Relaxed structures from a DFT study of these cases:
- bulk wurtzite Al0.67Sc0.33N; ordered alloy with zigzag chains of the rarer cation, stress-free
- bulk fcc Pt; stress-free
- a shorted capacitor of wurtzite Al0.67Sc0.33N (0001) between Pt(111) electrodes; 8 cation planes thick, ordered alloy with zigzag chains of the rarer cation, fcc Pt strained to fit the film, abrupt single-domain model

They can include metastable forms, forms that only their symmetry keeps from distorting, and reference structures, such as a clean host or a free molecule. Many lattices were held, and may come from another functional. Learned potentials proposed many of the starting structures, and made any amorphous part.

A periodic stack of film and electrode (16 Al, 24 N, 16 Pt, 4 Ru and 8 Sc atoms), relaxed in r2SCAN+rVV10 with its third lattice vector free:
68
Lattice="5.6364 0 0 -2.8182 4.9051 0 1.2568 -0.7185 31.3043" pbc="T T T"
Al 2.877 1.696 0.008
Al 0.059 3.264 0.009
N 2.949 1.806 1.891
N 0.132 3.154 1.891
N 5.542 0.027 1.998
Sc 1.976 0.027 2.386
Al -0.899 1.693 2.459
Al 1.92 3.266 2.46
N 4.667 1.797 4.347
N 1.849 3.163 4.347
N 2.066 0.027 4.553
Sc 5.619 0.028 4.889
Al 2.885 1.712 4.94
Al 0.067 3.248 4.94
N 2.965 1.814 6.824
N 0.147 3.149 6.824
N 5.548 0.029 7.055
Sc 2.012 0.029 7.338
Al 4.737 1.72 7.437
Al 1.919 3.244 7.437
N 4.657 1.823 9.316
N 1.839 3.142 9.315
N 2.087 0.031 9.506
Sc 5.624 0.03 9.786
Al 2.884 1.711 9.924
Al 0.067 3.255 9.923
N 2.957 1.812 11.807
N 0.14 3.156 11.806
N 5.541 0.031 11.941
Sc 1.977 0.031 12.294
Al 4.743 1.698 12.385
Al 1.925 3.271 12.387
N 4.681 1.787 14.268
N 1.862 3.182 14.272
N 2.055 0.03 14.471
Al 2.891 1.712 14.849
Sc 5.624 0.034 14.872
Al 0.071 3.252 14.855
N 2.988 1.82 16.715
N 0.17 3.139 16.724
N 5.533 0.037 17.11
Sc 2.051 0.022 17.332
Al 4.736 1.762 17.418
Al 1.933 3.209 17.396
Ru 5.443 0.071 19.421
Ru 1.354 2.582 19.814
Ru 4.028 2.577 19.804
Ru 2.778 0.253 19.852
Pt -0.152 1.763 21.819
Pt -1.522 4.271 21.822
Pt 2.676 1.807 21.948
Pt 1.323 4.229 21.855
Pt 1.264 0.983 24.137
Pt 4.099 0.965 24.13
Pt -0.13 3.426 24.13
Pt 2.694 3.435 24.139
Pt 5.46 0.14 26.357
Pt 2.706 0.208 26.384
Pt 1.283 2.622 26.431
Pt 4.146 2.565 26.363
Pt -1.559 4.221 28.415
Pt -0.044 1.64 28.723
Pt 2.773 1.889 28.715
Pt 1.092 4.198 28.802
N 0.24 1.159 30.735
N 3.059 2.364 30.733
N 3.414 -0.69 30.919
Sc 1.26 -0.692 31.066

A periodic stack of film and electrode (16 Al, 24 N, 16 Pt, 4 Ru and 8 Sc atoms), relaxed in r2SCAN+rVV10 with its third lattice vector free:
68
Lattice="5.6364 0 0 -2.8182 4.9051 0 0.4406 1.0696 31.3712" pbc="T T T"
Al 2.845 1.7 0
Al -0.006 3.233 0.003
N 2.951 1.82 1.866
N 0.092 3.104 1.873
N 2.671 4.921 2.057
Sc -0.861 4.921 2.353
Al 4.699 1.685 2.517
Al 1.877 3.237 2.478
N 4.625 1.784 4.382
N 1.805 3.127 4.354
N -0.776 4.912 4.513
Sc 2.778 4.906 4.884
Al 2.841 1.682 4.969
Al 0.028 3.238 4.967
N 2.914 1.785 6.847
N 0.099 3.138 6.846
N 2.691 4.912 7.034
Sc -0.861 4.913 7.395
Al 4.697 1.69 7.453
Al 1.878 3.232 7.458
N 4.619 1.791 9.331
N 1.801 3.132 9.334
N -0.785 4.914 9.544
Sc 2.756 4.914 9.874
Al 2.845 1.696 9.954
Al 0.026 3.227 9.955
N 2.924 1.799 11.828
N 0.106 3.124 11.829
N 2.679 4.914 12.023
Sc -0.857 4.914 12.336
Al 4.696 1.693 12.45
Al 1.878 3.231 12.451
N 4.622 1.794 14.326
N 1.805 3.131 14.329
N -0.774 4.914 14.469
Sc 2.781 4.917 14.833
Al 2.841 1.678 14.932
Al 0.021 3.245 14.93
N 2.907 1.775 16.815
N 0.09 3.145 16.812
N 2.674 4.918 16.973
Al 4.691 1.683 17.438
Al 1.879 3.243 17.421
Sc -0.872 4.908 17.467
Pt 1.666 2.589 19.842
Pt 4.48 2.56 19.82
Pt 3.06 5.032 19.85
Pt 0.267 5.023 19.906
Pt 0.262 1.738 22.152
Pt 3.088 1.757 22.157
Pt -1.155 4.21 22.151
Pt 1.674 4.187 22.173
Pt 1.734 0.949 24.442
Pt 4.528 0.924 24.409
Pt 0.309 3.392 24.38
Pt 3.116 3.411 24.402
Pt 4.502 2.552 26.555
Pt 1.776 2.578 26.719
Pt 0.387 4.991 26.743
Pt 3.186 5.081 26.685
Ru 0.112 1.91 28.728
Ru -1.159 3.966 28.72
Ru 2.026 4.188 28.827
Ru 2.46 1.273 29.034
N -0.62 2.921 30.573
N 2.195 4.187 30.849
N 2.503 1.098 31.121
Sc 6.015 1.067 31.256
